| compound | symmetry | case | experiment | method | electron work function [eV] |
|---|---|---|---|---|---|
| Sc3GaS | Pnma | (201) surface | - | r²SCAN | 3.3 |
| HfGe(211) surface | Pnma, no. 62 | - | - | r²SCAN | 3.9 |
| Nb3Co | Pm-3n | (321) surface | - | r²SCAN | 3.8 |
| Nb6MoRu | I4/mmm | (100) surface | - | r²SCAN+rVV10 | 4.5 |
| Y2Zr2N3(01-15) surface | R-3m, no. 166 | - | - | r²SCAN | 3.0 |
| Ti3Si | P42/n | (101) surface | - | GGA-PBEsol | 3.9 |
| MgAlSi | Pnma | (001) surface | - | r²SCAN | 3.8 |
| Fe5B2(10-1) surface | C2/c, no. 15 | - | - | r²SCAN+rVV10 | 4.1 |
| KPtIn6(101) surface | P4/mmm, no. 123 | - | - | r²SCAN | 3.2 |
| YPt2In | P63/mmc | (10-11) surface | - | r²SCAN | 3.3 |
| L12 TiCo3(221) surface | Pm-3m, no. 221 | - | - | r²SCAN | 4.5 |
| AgAuZn2(100) surface | Fm-3m, no. 225 | - | - | r²SCAN | 4.3 |
| NbPd2 | Immm | (001) surface | - | r²SCAN | 4.7 |
| CaHf2P3(10-12) surface | P-3m1, no. 164 | - | - | r²SCAN | 3.6 |
| body-centered tetragonal indium(101) surface | - | - | In (tetragonal, I4/mmm): work function 4.12 eV | r²SCAN | 3.9 |
| YAu2Zn3 | P6/mmm | (21-31) surface | - | r²SCAN | 4.1 |
| Tl2Cu2ZrTe4 | C2/m | (40-3) surface | - | r²SCAN+rVV10 | 4.5 |
| Ca2Pd2Cd(010) surface | C2/c, no. 15 | - | - | r²SCAN | 3.2 |
| Ca4Cu(20-1) surface | C2/m, no. 12 | - | - | r²SCAN | 2.8 |
| Sc2InO(010) surface | Cmcm, no. 63 | - | - | r²SCAN | 4.5 |
| GaTi3N2(10-10) surface | P6_3/mmc, no. 194 | - | - | r²SCAN | 3.6 |
| MnIr2(031) surface | Immm, no. 71 | - | - | r²SCAN | 5.2 |
| TmMn6Al6(130) surface | Imm2, no. 44 | - | - | r²SCAN | 4.3 |
| Tc5Si(201) surface | C2/m, no. 12 | - | - | r²SCAN | 4.5 |
| dihafnium nitride(211) surface | Pnnm, no. 58 | - | - | r²SCAN | 3.3 |
| Ac2Ga2Te | R-3m | (10-11) surface | - | r²SCAN+rVV10 | 2.6 |
| Ca4Ni2RuC5(111) surface | C2/m, no. 12 | - | - | r²SCAN | 2.7 |
| YZrN2 | R-3m | (10-14) surface | - | r²SCAN | 1.7 |
| La3Rh7Pd2(10-11) surface | R-3m, no. 166 | - | - | r²SCAN | 2.8 |
| Fe13Ge2(11-2) surface | P-1, no. 2 | - | - | r²SCAN | 4.7 |
| YSc2Te4 | C2/m | (20-1) surface | - | r²SCAN+rVV10 | 4.0 |
| HfPt8(301) surface | I4/mmm, no. 139 | - | - | r²SCAN+rVV10 | 5.4 |